DFT results

r²SCAN gives Ga for Ge in the film (site 11, with 4 Ti, 2 Ge and 1 Si as neighbours) at a contact of amorphous Ti0.50(Si,Ge)0.50 on Si0.5Ge0.5, wide sample 4 a change in volume relative to the undoped structure of -0.112 Å³, a post-dopant-removal residual energy of 0.0011 eV and an unrecovered volume change after removing the dopant (magnitude) of 0.24 Å³. r²SCAN gives the As-on-Si substitution with 7 Ti and 1 Si neighbours in the film of the a-Ti0.50Si0.50-on-Si contact (site 8, sample 1) a change in volume relative to the undoped structure of 2.35 Å³, a post-dopant-removal residual energy of 0.00092 eV and an unrecovered volume change after removing the dopant (magnitude) of 0.39 Å³. r²SCAN gives a-Ti0.50Si0.50/Si (contact sample 7, dopant: B_Si, plane 3, site 3, NN: 4 Si) a change in volume relative to the undoped structure of -10.8 Å³, a post-dopant-removal residual energy of 0.00065 eV and an unrecovered volume change after removing the dopant (magnitude) of 0.16 Å³. r²SCAN gives the Sb-on-Si substitution with 7 Ti and 1 Si neighbours in the film of the a-Ti0.50Si0.50-on-Si contact (site 8, sample 1) a change in volume relative to the undoped structure of 9.92 Å³, a post-dopant-removal residual energy of 0.00050 eV and an unrecovered volume change after removing the dopant (magnitude) of 0.054 Å³.